First-principles data

Crystal & Space group & Case & Method & Remark & Result \\
\hline
InGaZnO$_{4}$ quenched into the amorphous state at 3 K ps⁻¹ & - & Ga atom (bonded to 4 O at 1.81 to 1.86 Å), defect-free, quenched sample 4 & r²SCAN with semicore states & such values missed their lab check; a learned potential made the glass & nuclear quadrupole coupling constant C_Q of ⁷¹Ga -16.5 MHz \\
Si & - & Mg on a lattice site (MgSi), charge -1, spin 1/2, about C3v symmetry, nucleus: Si with 3 Si at 2.32 to 2.34 Å and 1 Mg at 2.51 Å, 4.17 Å from the atom with the most spin, mean of 3 alike & DFT-HSE06 & rough, as it's sensitive to the k-mesh; the isotropic part lacks core polarization & eigenvalue of A(²⁹Si) closest to zero -7.14 MHz; ²⁹Si principal hyperfine coupling constant (intermediate in magnitude) -7.40 MHz; ²⁹Si principal hyperfine coupling constant of largest magnitude -19.2 MHz \\
amorphous In-Ga-Zn oxide (In:Ga:Zn = 2:2:1) & - & O atom (neighbours Ga at 1.84 Å (which has 4 O), In at 2.11 Å (5 O), In at 2.16 Å (5 O)), defect-free, quenched sample 4, 1 eV broadening, energy scale calibrated to ZnO's measured peak & r²SCAN with a full core hole & such values missed their lab check; a learned potential made the glass & oxygen K-edge photoabsorption onset (defined by σ reaching 0.25 Mb) 531.81 eV; E$_{centroid}$ (O K-edge XAS, 528–548 eV) 538.51 eV; energy position of peak 1 of 2 in the O K-edge X-ray absorption near-edge structure 534.7 eV; absorption peak position E$_{peak}$ at the O K edge (peak 2 of 2) 536.8 eV \\
Mo$_{3}$Al & Pm-3n & Cl interstitial (Cl$_\text{i}$) & DFT-r2SCAN & not checked against measurements & formation energy relative to the most stable Cl site in the extreme Mo-rich limit, where a native defect has zero formation energy 3.57 eV; formation energy relative to the most stable Cl site in the extreme Al-rich limit, where a native defect has zero formation energy 2.92 eV; formation energy relative to the most stable Cl site, at the midpoint of the chemical potential range 2.57 eV \\
O vacancy with added H near the Si$_{4}$O$_{5}$N$_{2}$/Si(001) interface & - & 0.3 Å into the amorphous Si4O5N2 from interface 1 & DFT-r2SCAN & one site in one model; its depth differs with its charge; not checked against measurements & binding energy (positive if bound) relative to interstitial H 4.3 Å into the amorphous Si4O5N2 (Fermi level at the CBM of Si) 0.52 eV \\
S in place of one Si atom in the top plane of the Si-terminated MnP-type RhSi(011) surface & - & axes b < a < c & RPBE on rescaled rev-vdW-DF2 geometries & the same calculation in rev-vdW-DF2 missed its lab check on pure metals & substitution energy ΔE$_{sub}$ (S reservoir: H$_{2}$S gas minus H$_{2}$, Si reservoir: solid Si) 0.27 eV \\
the reaction Ta(N(CH3)2)(NH2)* → Ta(N(CH3)2)(NH)* + H* on N-terminated ε-TaN(10-11) & - & - & RPBE//rev-vdW-DF2 & this method puts whole depositions too far uphill & reaction energy with each species adsorbed separately -0.80 eV \\
clean C54 TiSi$_{2}$(001) surface & - & C atom (bonded to 3 H and Si; one of 3 alike) of intact adsorbed SiMe3(NMe2), coverage 0.64 per nm² & r²SCAN ΔSCF on r²SCAN+rVV10 geometries & not checked against measurements; the thin slab distorts; the surface is metastable, as it has a lower form; a bond of the surface opens; the hole is probably overscreened in this small cell; a charge-transfer final state, so the main line may lie higher & C 1s BE shift from C attached to 3 H and one Si in TMSDMA vapor, after addition of the adsorbate-free substrate's work function -0.27 eV; relaxation contribution to the C 1s XPS chemical shift (referenced to C with 3 H and one Si as bonded neighbors in TMSDMA vapor, work function of the surface before adsorption added) -1.19 eV \\